{"compound": "formation of CH₃CHOH* and H* from CH₃CH₂OH* on the Ir(111) slab with EtCp preadsorbed at a surface density of 1.9 nm⁻²", "system": "surface cell area 1.61 nm²", "method": "optB88-vdW//rev-vdW-DF2", "remark": "the same calculation in rev-vdW-DF2 missed its lab check on clean surfaces' barriers; it binds differently on the clean surface; the clean surface's cell may differ in width", "energy of the transition state less that on the clean surface, both relative to the gas [eV]": 0.07}
{"compound": "Al_4 on F-terminated TiN(111), F filling every site of the next N layer", "system": "minimum-energy piled-up or vertical arrangement", "method": "r²SCAN+rVV10", "remark": "an idealized termination", "shortest Al-Al distance within the cluster [Å]": 2.51, "shortest distance to a surface F atom [Å]": 1.88, "net Bader charge on the cluster [e]": 0.52, "net Hirshfeld spin moment on the cluster [μB]": 0.4, "adhesion energy against the free cluster frozen in this shape (positive if bound) [eV]": 0.52}
{"compound": "Si0.5Ge0.5(100)-(2×1), with one F on each dimer atom", "system": "etch step (*Ge)(*Si)(*SiF)GeF + HF(g) → (*Ge)(*SiF)GeF2 + *SiH (HF breaking the Ge-Si back bond), at the Ge that starts bonded to F at 1.75, Si at 2.40, Si at 2.47 and Ge at 2.44 Å, whose 2.40 Å bond breaks, 1.22 nm² cell", "method": "transition-state theory on HSE06-D3(BJ)//r²SCAN+rVV10", "remark": "r2SCAN+rVV10 missed its lab check on barriers; one random arrangement of the alloy", "log10 of the rate of crossing the barrier in s⁻¹ (from the gas at 1 Torr, per free site, 25 °C)": -21.4, "log10 of the rate of crossing the barrier in s⁻¹ (from the gas at 1 Torr, per free site, 250 °C)": -11.0, "log10 of the rate of crossing the barrier in s⁻¹ (from the gas at 1 Torr, per free site, 600 °C)": -5.4, "log10 of the rate constant of crossing the barrier in s⁻¹ (from the adsorbed state, 25 °C)": -18.7, "log10 of the rate constant of crossing the barrier in s⁻¹ (from the adsorbed state, 250 °C)": -5.3, "log10 of the rate constant of crossing the barrier in s⁻¹ (from the adsorbed state, 600 °C)": 1.9}
{"compound": "amorphous multicomponent oxide with In, Ga and Zn cations in a mole ratio of 1:3:6", "system": "O atom (bonded to 1 In, 1 Ga and 1 Zn; 3.81 Å from the defect) at an O vacancy (charge 0; the missing O was bonded to 3 In and 1 Zn; nearest metals In at 2.0 Å, Zn at 2.4 Å, In at 2.5 Å, In at 2.5 Å and In at 3.0 Å)", "method": "r2SCAN meta-GGA", "remark": "such values missed their lab check; a learned potential made the glass; it may ionize in a larger cell", "quadrupole coupling C_Q of ¹⁷O [MHz]": 4.49, "field-gradient asymmetry η": 0.86}
{"compound": "reaction MoCp2* + O* → Mo(cyclo[CCHCHCHCH])(Cp)* + OH* on Mo(111)", "method": "harmonic transition-state theory on r²SCAN+rVV10//rev-vdW-DF2", "remark": "the same calculation in rev-vdW-DF2 missed its lab check on barriers; an adsorbate's ring lies on the surface, and has nearly left its metal", "log10 of the backward rate constant in s⁻¹ (300 °C, per site at unit coverages)": 6.1}
{"compound": "ZrC", "space_group": "Fm-3m", "system": "Ir migration by the interstitial mechanism", "method": "PBEsol on r²SCAN geometries", "remark": "not checked against measurements", "migration barrier (in all three dimensions) [eV]": 1.76, "solution energy at the highest saddle (against bulk Ir) [eV]": 8.76, "energy of the true interstitial above the lowest form, where it takes a host atom's site [eV]": 0.96, "migration barrier as a true interstitial, never resting on a host atom's site [eV]": 0.80}
{"compound": "the aqueous cleavage of the Ti-O bond of Ti(OSiH3)2(OH)-OSiH3 (a cluster model of a silicate of Ti) by H3PO4", "system": "3 further explicit waters, etchant at 1 mol/L, a path on which the metal first binds the new group", "method": "LC-ωPBE-D3(BJ)/SMD//B3LYP-D4", "remark": "this method missed its lab check; in ωB97M-V/SMD it lies below a neighboring minimum, so is no barrier from that side; includes the metal's uptake of water; the metal may hold too few waters; forms with a further bridge, which can be much lower, were left out", "Gibbs energy of the second transition state relative to the separated reactants (H transfer, 25 °C) [kJ/mol]": -8.9}
{"compound": "diffusion of the pair of substitutional Zn and a vacancy on Si sites along the (131) twin boundary in C54 TiSi2", "system": "with a the shortest axis and c the longest", "method": "r2SCAN meta-GGA", "remark": "not checked against measurements", "segregation energy from the same defect in bulk TiSi2 (negative if bound) [eV]": -1.62}
{"compound": "RhAl", "space_group": "Pm3̄m", "system": "phosphorus trapped by the aluminum vacancy, P with 8 Rh and 6 Al neighbors, including Al vacancy formation, chemical potentials from gaseous P2 for P and the pure element for Al", "method": "r²SCAN+rVV10 on rescaled r²SCAN geometries", "remark": "not checked against measurements", "solution energy (without zero-point energy) [eV]": 1.62, "solution energy (with zero-point energy from r2SCAN) [eV]": 1.64}
{"compound": "Zr on Pd's site in amorphous Pd80Si20", "system": "mean over sites", "method": "r2SCAN meta-GGA", "remark": "this method missed its lab check; a learned potential made the glass; some hops end in hardly any well; some hops differ from the host atom's; sites were chosen for an easy hop of the host's atom", "activation energy of the vacancy hop relative to Pd's own (barrier difference less binding) [eV]": -0.07}
{"compound": "rhombohedral YOF", "space_group": "R3̄m", "system": "substitutional Pt on the Y site", "method": "DD-RSH-CAM", "distance from the Pt atom to its nearest neighbour, O (charge 0) [Å]": 1.90, "displacement of the Pt atom from the lattice site (charge 0) [Å]": 1.00, "distance from the Pt atom to its nearest neighbour, O (charge -1) [Å]": 1.96, "displacement of the Pt atom from the lattice site (charge -1) [Å]": 1.16, "distance from the Pt atom to its nearest neighbour, O (charge -2) [Å]": 2.05, "displacement of the Pt atom from the lattice site (charge -2) [Å]": 1.07}
{"compound": "a free-standing (111) film of 6 cation layers cut from monoclinic (P21/c) Hf0.5Zr0.5O2", "system": "Hf and Zr in alternate planes, bare, doped with 2 Gd for Hf and 1 O vacancy per 49 Å² cell, dopants in the outermost cation layer", "method": "one-shot HSE06 on r²SCAN+rVV10 orbitals and geometries", "remark": "not checked against measurements", "solution energy (taking up bixbyite Gd2O3 and giving off monoclinic HfO2) [eV per Gd]": -0.379}
{"compound": "WSi₂ (C11b), (112)[11̄0] symmetric tilt GB, Ru on Si site", "system": "solute swapped for a Si atom 2.8 Å from the plane of the boundary, one per 0.82 nm² of boundary area", "method": "r2SCAN meta-GGA", "remark": "not checked against measurements", "segregation energy from a substitutional site in bulk WSi2 (negative if bound) [eV]": -1.07}
{"compound": "the reaction Rh(CH2CHCHCH2)(Cp)* → Rh(CH2CHCHCH2)* + (Cp)* on Rh(211) precovered with 11.2 H per nm²", "system": "1.78 nm² cell", "method": "rev-vdW-DF2", "Rh-C distance in the transition state (breaking bond) [Å]": 2.52, "magnitude of the transition state's imaginary frequency (rigid slab) [cm-1]": 39, "net Bader charge on the adsorbate in the transition state [e]": -0.08, "zero-point correction to the forward barrier [eV]": -0.04}
{"compound": "Si₂N₂O", "system": "knocked-on oxygen atom, sinoite-type, a > b > c, coordinated by 2 Si, 200-atom cell, T = 0 K, initial velocity along [-0.15 1 0.99], 64° from a bond vector toward a neighbor, aimed to miss the O atom 3.3 Å ahead by 0.7 Å", "method": "r²SCAN molecular dynamics", "greatest kinetic energy of any other atom (after a recoil of 11.9 eV) [eV]": 2.3, "greatest kinetic energy of any other atom (after a recoil of 14.3 eV) [eV]": 3.0, "greatest kinetic energy of any other atom (after a recoil of 15.7 eV) [eV]": 3.0, "greatest kinetic energy of any other atom (after a recoil of 17.2 eV) [eV]": 3.3}
{"compound": "Si", "system": "Pt interstitial, N↑ − N↓ equivalent to 1 μB at q = +1 and 0 μB at q = 0", "method": "DD-r²SCAN", "remark": "such values missed their lab check", "vertical emission energy if radiative (electron capture at charge +1) [eV]": 1.02, "vertical photoionization energy (hole release from charge +1) [eV]": 0.13}
{"compound": "Pt", "space_group": "Fm3̄m", "system": "P interstitial, most favorable site, P 6-fold coordinated to Pt, μ_P referenced to PH₃ consumed and H₂ formed", "method": "r²SCAN+rVV10 on rescaled r²SCAN geometries", "remark": "not checked against measurements; run without spin, though r2SCAN would give the crystal moments", "solution energy (without zero-point energy) [eV]": 0.48, "solution energy (with zero-point energy from r2SCAN) [eV]": 0.32}
{"compound": "F penetration TS at NiSi₂(111) (Si-terminated)", "system": "5.9×10¹⁴ F atoms/cm² adlayer (3 per cell), weakest-bound atom, others on the surface, between most stable sites at ≤ 2.58 Å and 2.58–5.16 Å depth", "method": "rev-vdW-DF2", "remark": "a whole plane shifted sideways, so it may depend on the slab's size", "height of F above the clean surface's top atoms [Å]": -4.28, "distance from F to the nearest Si [Å]": 1.77, "distance from F to the nearest Ni [Å]": 2.15, "distance from F to the nearest other F of the layer [Å]": 6.89, "Bader charge of F [e]": -0.97}
{"compound": "hydroxylated anatase TiO₂(001) with 4.7×10¹⁴ cm⁻² terminal OH groups", "system": "reaction O-Ti(OiPr)3* + H2O → O-Ti(OH)(OiPr)2* + iPrOH (co-reactant's ligand exchange; following O-H* + Ti(OiPr)4 → O-Ti(OiPr)3* + iPrOH; the grafted Ti is bonded to one O and one OH of the surface), 1.28 nm² surface cell", "method": "ωB97M-V//r²SCAN+rVV10", "remark": "r2SCAN+rVV10 missed its lab check on barriers; a higher saddle may lie on the way; a lower path may exist; other bonds change too; the saddle covers only a later part of the step; the saddle covers only part of the step", "reverse barrier (from the adsorbed products) [eV]": 0.08}
{"compound": "homogeneous gas reaction in which RuH₂(PF₃)₃ oxidatively adds NH₃ to afford RuH₃(NH₂)(PF₃)₃", "method": "r²SCAN-D4 on a saddle from the learned potential OrbMol-v2", "remark": "not checked against measurements; DFT didn't confirm this saddle", "transition-state electronic energy relative to the separated reactants (triplet path) [kJ/mol]": 268.6}
{"compound": "InP", "space_group": "P6₃mc", "system": "B4 structure, tensile axis ∥ [21̄1̄0], uniaxial stress state", "method": "r2SCAN meta-GGA", "transverse strain (perpendicular to the load and to [0001], at 28.1% tensile strain) [%]": -15.3}
{"compound": "Si2CN4", "space_group": "Aea2", "system": "Er on Si's site", "method": "r²SCAN with HSE06 band edges + a polaron self-interaction correction", "remark": "this method missed its lab check on levels", "zero phonon line (electron capture at charge 0) [eV]": 4.35, "relaxation energy (electron capture at charge 0) [eV]": 0.65, "mean phonon energy (electron capture at charge 0) [meV]": 85, "lower bound on the Huang Rhys factor (electron capture at charge 0)": 7.7, "classical barrier to nonradiative capture (electron capture at charge 0) [eV]": 5.28, "emission width at 300 K (electron capture at charge 0) [eV]": 0.57}
{"compound": "fully strained Si₀.₅Ge₀.₅ on Si(001)", "system": "Ge atom (bonded to 4 Si at 2.40 to 2.60 Å; 3.6 Å from the defect's centre; 0.9 Å into the Si0.5Ge0.5 from the interface) at a Si vacancy (charge -2; 3.5 Å into the Si0.5Ge0.5 from the interface) in a stack", "method": "PBEsol ΔSCF on HSE06 geometries", "remark": "atoms' shifts narrowly missed their lab check; one small model of the interface", "core-level Ge 2p binding-energy shift (relative to the mean line inside the Si0.5Ge0.5 without the defect) [eV]": -0.71, "initial-state part of the Ge 2p shift (relative to the mean line inside the Si0.5Ge0.5 without the defect) [eV]": -0.65, "final-state (screening) part of the Ge 2p shift (relative to the mean line inside the Si0.5Ge0.5 without the defect) [eV]": -0.06}
{"compound": "Cl at the symmetric (112̄4)[11̄00] tilt GB in Ru (hcp)", "system": "substituted for Ru, areal solute concentration 3.1 atoms/nm²", "method": "LAK + Landauer transport", "remark": "the same calculation in r2SCAN missed its lab check on pure metals' clean boundaries; may not be converged", "specific resistance added to the clean boundary's [fΩ m²]": 0.141, "specific resistance [fΩ m²]": 0.890, "mean electron reflection probability [%]": 61.1, "Landauer conductance per area [×10¹⁵ S/m²]": 0.6869}
{"compound": "amorphous gallium zinc oxide with an atomic Ga:Zn ratio of 5:1", "system": "11 non-hydroxyl O atoms (those within 4 Å of the defect) at interstitial H (charge +1; as a hydroxyl; nearest metals Ga at 2.4 Å, Ga at 2.4 Å, Ga at 2.5 Å, Ga at 2.9 Å and Zn at 3.1 Å)", "method": "r2SCAN meta-GGA", "remark": "not checked against measurements; a learned potential made the glass; without the cell's charged background, about 0.2 eV higher per unit of positive charge", "mean initial-state O 1s binding-energy shift (relative to the same atoms without the defect) [eV]": 0.22}
{"compound": "GaSb", "system": "H interstitial complexed with the H interstitial, charge 0, C1 but nearly Cs symmetry, local vibrational mode: the 3rd highest of 4, mainly a rattling of the whole H2 molecule", "method": "RPBE at r²SCAN's lattice", "harmonic wavenumber (64-site cell, one k-point) [cm-1]": 602}
{"compound": "Ge₄Se₃S", "space_group": "P1̄", "system": "substitutional Ti on the Ge site, an ordered alloy, on the 2i site with 1 S + 2 Se neighbours at a mean 2.53 Å, with chemical potentials relative to the elements of 0 eV for Ti and 0 eV for Ge", "method": "r²SCAN+rVV10 with HSE06 band edges", "remark": "not checked against measurements", "formation energy with Fermi level at valence band top (charge +2) [eV]": -1.89, "formation energy with Fermi level at valence band top (charge +1) [eV]": -1.91, "formation energy with Fermi level at valence band top (charge 0) [eV]": -1.25, "formation energy with Fermi level at valence band top (charge -1) [eV]": -0.05, "formation energy with Fermi level in mid gap [eV]": -1.25}
{"compound": "gas-phase silylation MoCp2Cl2 + SiH4 → Mo(SiH3)CpCl2 + CpH", "method": "ωB97X-D3(BJ)", "reaction entropy at 298 K and 1 bar [J/(mol K)]": 57.7, "zero-point contribution to the reaction enthalpy [kJ/mol]": 1.0}
{"compound": "BN", "space_group": "P6₃mc", "system": "B4 structure, tensile axis ∥ [21̄1̄0], uniaxial stress state", "method": "r2SCAN meta-GGA", "remark": "past the first instability in r2SCAN", "distance between the B-N neighbours that the load stretches most (at 17.5% tensile strain) [Å]": 1.750, "distance between the B-N neighbours that the load stretches most (at 20% tensile strain) [Å]": 1.782, "distance between the B-N neighbours that the load stretches most (at 22.5% tensile strain) [Å]": 1.816, "distance between the B-N neighbours that the load stretches most (at 25% tensile strain) [Å]": 1.849, "distance between the B-N neighbours that the load stretches most (at 27.5% tensile strain) [Å]": 1.884}
{"compound": "SiN:H (Si-rich, amorphous, H content 13 at.%, model Si₅₂N₅₆H₁₆)", "system": "reaction Si-Si + NH3 → Si-NH2 + H-Si of one molecule with one Si-Si bond, selected Si–Si bond, r = 2.43 Å, low TS energy, attacked Si bound to 3 N and 1 Si, leaving Si bound to 1 H, 2 N and 1 Si at 106°, 110° and 117° to the bond", "method": "r²SCAN+rVV10", "remark": "barely checked against measurements; the glass is a bond-switching model; other bonds change too; probably about 0.2 eV too low, to judge by coupled cluster on molecules; the highest of 2 saddles; leaves out any barrier to the bond's final parting; a higher saddle may lie on the way", "transition-state energy (relative to the free gas and the empty glass) [eV]": 1.16, "activation barrier (from the molecule's lowest state beside the bond) [eV]": 1.55}
{"compound": "hydroxylated α-cristobalite SiO₂(101) (single silanols, 4.9 OH/nm²)", "system": "C atom (in a molecule with no bond to the surface; bonded to 3 H and C; one of 3 alike) of intact adsorbed AsEt3, surface coverage 0.61 nm⁻²", "method": "r²SCAN on r²SCAN+rVV10 geometries", "Bader charge of C (ground state) [e]": 0.02, "Bader charge of C (with the core hole, counting its charge) [e]": -1.09, "adsorbate's gain of Bader electrons with the core hole (which overstates the charge transfer)": 0.06, "range of the initial-state C 1s shifts over the like atoms (highest less lowest) [eV]": 0.09}
{"compound": "monoclinic ZrO₂", "system": "substitutional Mo on the Zr site, charge -1, spin 3/2, about C1 symmetry, nucleus: Zr with 7 O at 2.06 to 2.27 Å, 3.18 Å from the atom with the most spin", "method": "r²SCAN on HSE06 geometries", "remark": "hardly checked against measurements for such a metal; the isotropic part lacks core polarization; in a test radical the isotropic part was over 25% off the all-electron value", "axial ⁹¹Zr hyperfine coupling b (A∥ = a + 2b) [MHz]": -0.23}